## am-InGaZnO4, O atom (bonded to 2 In, 1 Ga and 1 Zn; 3.67 Å from the defect) at an O vacancy (charge 0; the missing O was bonded to 1 In, 1 Ga and 1 Zn; nearest metals In at 1.8 Å, Zn at 1.9 Å, Ga at 2.3 Å, In at 2.9 Å and In at 3.5 Å)
r2SCAN results
remark: such values missed their lab check; a learned potential made the glass
¹⁷O quadrupolar coupling constant C_Q: 2.05 MHz
quadrupolar asymmetry parameter ηQ: 0.81